{"compound": "MgZn₂S₂Te(100) slab", "space_group": "#44", "system": "4.0 Å thick", "method": "r2SCAN", "electron affinity χ [eV]": 3.1}
{"compound": "potassium azide(101̄0) slab", "space_group": "#166", "system": "10.7 Å thick", "method": "PBEsol", "electron affinity χ [eV]": 1.8}
{"compound": "Rb₄OBr₂(100) slab", "space_group": "#139", "system": "5.4 Å thick", "method": "PBEsol+D3", "electron affinity χ [eV]": 0.6}
{"compound": "CaAl₂Te₄(100) slab", "space_group": "#125", "system": "12.0 Å thick", "method": "HSE03", "electron affinity χ [eV]": 3.8}